Computed values

DFT (r2SCAN) run on Ta10CoRh (No. 139) finished: D(E) averaged from about 0.4 eV below to about 0.4 eV above E_F = 0.870 states/eV per atom, ω_max(Γ) of the simulation cell = 189.4 1/cm, energy of mixing ΔE_mix (reference states: Ta5Rh and Ta5Co, both in space group P4/mmm) = 6.349 meV/atom
DFT (r2SCAN) run on Ti2NbC2Si (No. 187) finished: D(E) averaged from about 0.4 eV below to about 0.4 eV above E_F = 0.367 states/eV per atom
MS-B86bl run on CaMg3Rh4N4 (No. 121) finished: D(E) averaged from about 0.4 eV below to about 0.4 eV above E_F = 0.381 states/eV per atom, energy of mixing ΔE_mix (reference states: CaRhN and MgRhN, both in space group P42/mmc) = 6.356 meV/atom
r²SCAN+SOC run on CrCu2ScN (No. 123) finished: D(E) averaged from about 0.4 eV below to about 0.4 eV above E_F = 0.611 states/eV per atom, largest magnitude of the atomic orbital moment μ_L = 0.015 μB
OFR2 run on Ti8Mo2NiPd (I4/mmm) finished: D(E) averaged from about 0.4 eV below to about 0.4 eV above E_F = 1.341 states/eV per atom
DFT (PBEsol) run on CoAl2Cu (No. 123) finished: D(E) averaged from about 0.4 eV below to about 0.4 eV above E_F = 0.413 states/eV per atom, spin polarisation in the vicinity of the Fermi level = 1.27 %, ω_max(Γ) of the simulation cell = 368.0 1/cm, maximum site-projected spin moment = 0.393 μB
TASK run on Ga2Al3O8 (No. 12), +1% biaxial strain in the (010) plane finished: D(E) averaged from about 0.4 eV below to about 0.4 eV above E_F = 0.399 states/eV per atom
AM05 run on CsKBiF6 (No. 156) (remark: doubtful: the average over energy may be far from the value at the Fermi level itself, and can even change the other way) finished: D(E) averaged from about 0.4 eV below to about 0.4 eV above E_F = 0.298 states/eV per atom
optB86b-vdW run on ordered CaZn2Al0.5Ga1.5 (No. 21) finished: D(E) averaged from about 0.4 eV below to about 0.4 eV above E_F = 0.346 states/eV per atom
AM05 run on SnGe (P-6m2) finished: D(E) averaged from about 0.4 eV below to about 0.4 eV above E_F = 0.093 states/eV per atom
DFT (r2SCAN) run on Rh4Ni2AlIn5 (I4/mmm) finished: D(E) averaged from about 0.4 eV below to about 0.4 eV above E_F = 0.424 states/eV per atom
r²SCAN+SOC run on ordered CdCu2S1.5Se1.5 (No. 156) finished: D(E) averaged from about 0.4 eV below to about 0.4 eV above E_F = 0.709 states/eV per atom